Simulation summary

formula; system; functional; remark; defect formation energy, q = -1 [eV]
oxygen interstitial in low-density a-InGaZnO4 with a density of 5.53 g cm⁻³; at a site where it rests at charge 0 as a peroxide ion, with O bonded to Zn at 2.06 Å, Ga at 2.23 Å, In at 2.43 Å, and O bonded to Zn at 2.03 Å, In at 2.19 Å, Fermi level at the conduction band minimum, against ½O2; HISS; "a learned potential made the glass; not checked against measurements, and a related check on crystals missed; a single hole may be bound too weakly; one site in one model"; -0.74